Simulation summary

| crystal | case | method | remark | segregation energy from its most stable site in bulk W (negative if bound) (most stable site) [eV] |
|---|---|---|---|---|
| Si at the Σ17 (530)[001] symmetric tilt grain boundary in bcc W | 1.14 solute atoms per nm² | DFT (PBEsol) | the same calculation in r2SCAN missed its lab check | -1.03 |